DFT results

Q: What does LAK on r2SCAN geometries give for an O atom (bonded to 4 Zn; 2.59 Å from the defect) at an O vacancy with one H 2.3 Å away (charge -1; as H on metal; the missing O was bonded to 1 Ga and 3 Zn; the metals nearest to the vacant site are Zn at 1.3 Å, Ga at 1.5 Å, Zn at 2.0 Å, Zn at 2.4 Å and Zn at 3.5 Å) in amorphous ternary oxide containing gallium and zinc in a mole ratio of 1 to 5 (remark: such values missed their lab check; a learned potential made the glass; metals trap two of the electrons, and in HSE06 such forms are almost never as stable as charge +1)?
A: The ¹⁷O quadrupole coupling C_Q (eQV_zz/h) is 2.81 MHz.

Task: estimate the LAK on r2SCAN geometries result for an O atom (bonded to 3 In and 1 Zn; 3.22 Å from the defect) at an O vacancy (charge +2; the missing O was bonded to 3 In; nearest metals In at 2.1 Å, In at 2.1 Å, In at 2.7 Å, Zn at 3.0 Å and In at 3.8 Å) in amorphous ternary oxide containing indium and zinc in a mole ratio of 5 to 1 (remark: such values missed their lab check; a learned potential made the glass).
Answer: ¹⁷O quadrupole coupling C_Q (eQV_zz/h) 1.40 MHz

Q: What does LAK on r2SCAN geometries give for an O atom (bonded to 3 In and 1 Zn; 3.63 Å from the defect) at an O vacancy (charge +2; the missing O was bonded to 2 In and 2 Zn; nearest metals Zn at 2.1 Å, In at 2.4 Å, Zn at 2.5 Å, In at 2.7 Å and In at 3.2 Å) in amorphous ternary oxide containing indium and zinc in a mole ratio of 2 to 1 (remark: such values missed their lab check; a learned potential made the glass)?
A: The ¹⁷O quadrupole coupling C_Q (eQV_zz/h) is -1.75 MHz.

Task: estimate the LAK on r2SCAN geometries result for an O atom (bonded to 2 Ga and 1 Zn; 3.41 Å from the defect) at an O vacancy (charge 0; the missing O was bonded to 2 Ga and 1 Zn; nearest metals Ga at 1.6 Å, Ga at 1.6 Å, Zn at 2.3 Å, Ga at 2.9 Å and Ga at 3.2 Å) in amorphous ternary oxide containing gallium and zinc in a mole ratio of 5 to 1 (remark: such values missed their lab check; a learned potential made the glass).
Answer: ¹⁷O quadrupole coupling C_Q (eQV_zz/h) 5.56 MHz

Q: What does r2SCAN with semicore states give for an O atom (bonded to 4 In at 2.10 to 2.24 Å) in amorphous In2O3 (defect-free, quenched sample 7) (remark: such values missed their lab check; a learned potential made the glass)?
A: The ¹⁷O quadrupole coupling C_Q (eQV_zz/h) is 2.35 MHz.

Q: What does r2SCAN with semicore states give for an O atom (bonded to 1 Ga and 3 Zn at 1.87 to 2.11 Å) in amorphous ternary oxide containing gallium and zinc in a mole ratio of 1 to 1 (defect-free, quenched sample 7) (remark: such values missed their lab check; a learned potential made the glass)?
A: The ¹⁷O quadrupole coupling C_Q (eQV_zz/h) is 2.34 MHz.

Q: What does LAK on r2SCAN geometries give for an O atom (bonded to 3 In and 1 Zn; 3.47 Å from the defect) at interstitial H (charge -1; as a hydroxyl; nearest metals Zn at 2.6 Å, In at 2.8 Å, Ga at 2.8 Å, In at 2.8 Å and Zn at 2.9 Å) in amorphous mixed oxide of indium, gallium and zinc in the atomic proportions 3:1:2 (remark: such values missed their lab check; a learned potential made the glass; it may ionize in a larger cell; metals trap two of the electrons, and in HSE06 such forms are almost never as stable as charge +1)?
A: The ¹⁷O quadrupole coupling C_Q (eQV_zz/h) is 3.75 MHz.

Task: estimate the r2SCAN with semicore states result for an O atom (bonded to 2 In and 1 Ga at 1.84 to 2.17 Å) in amorphous ternary oxide containing indium and gallium in a mole ratio of 1 to 1 (defect-free, quenched sample 5) (remark: such values missed their lab check; a learned potential made the glass).
Answer: ¹⁷O quadrupole coupling C_Q (eQV_zz/h) 6.20 MHz

Task: estimate the r2SCAN result for an O atom (bonded to 1 In and 2 Ga; 3.53 Å from the defect) at an O vacancy (charge +2; the missing O was bonded to 1 In and 2 Ga; nearest metals Ga at 2.1 Å, In at 2.1 Å, Ga at 2.6 Å, Ga at 3.0 Å and In at 3.5 Å) in amorphous In-Ga-Zn oxide (In:Ga:Zn = 1:4:1) (remark: such values missed their lab check; a learned potential made the glass).
Answer: ¹⁷O quadrupole coupling C_Q (eQV_zz/h) 5.33 MHz and EFG asymmetry parameter η 0.64

Q: What does HSE06 on r2SCAN geometries give for an O atom (bonded to 3 In and 1 Ga; 3.59 Å from the defect) at interstitial H (charge -1; as a hydroxyl; nearest metals In at 2.7 Å, In at 2.8 Å, In at 2.8 Å, In at 3.0 Å and In at 3.0 Å) in amorphous mixed oxide of indium, gallium and zinc in the atomic proportions 10:1:1 (remark: such values missed their lab check; a learned potential made the glass; metals trap two of the electrons, and in HSE06 such forms are almost never as stable as charge +1; includes a lasting rearrangement of the glass)?
A: The ¹⁷O quadrupole coupling C_Q (eQV_zz/h) is -1.59 MHz.

Q: What does r2SCAN give for an O atom (bonded to 3 Ga; 2.82 Å from the defect) at an O vacancy holding one H (charge -1; as H on metal; the missing O was bonded to 1 In and 2 Ga; nearest metals Ga at 1.3 Å, Ga at 2.0 Å, In at 2.2 Å, Ga at 3.5 Å and Ga at 3.6 Å) in amorphous ternary oxide containing indium and gallium in a mole ratio of 1 to 5 (remark: such values missed their lab check; a learned potential made the glass; metals trap two of the electrons, and in HSE06 such forms are almost never as stable as charge +1)?
A: The ¹⁷O quadrupole coupling C_Q (eQV_zz/h) is 7.05 MHz and the EFG asymmetry parameter η is 0.33.

Q: What does r2SCAN give for an O atom (bonded to 2 In and 1 Ga; to 2 In, 1 Ga and 1 Zn without the defect; 2.74 Å from the defect) at an O vacancy with one H 2.3 Å away (charge -1; as H on metal; the missing O was bonded to 2 In and 1 Ga; the metals nearest to the vacant site are Ga at 1.4 Å, In at 1.8 Å, In at 2.2 Å, Ga at 3.3 Å and Zn at 3.5 Å) in a-InGaZnO4 (cooling rate 3 K/ps) (remark: such values missed their lab check; a learned potential made the glass; metals trap two of the electrons, and in HSE06 such forms are almost never as stable as charge +1)?
A: The ¹⁷O quadrupole coupling C_Q (eQV_zz/h) is 3.98 MHz and the EFG asymmetry parameter η is 0.75.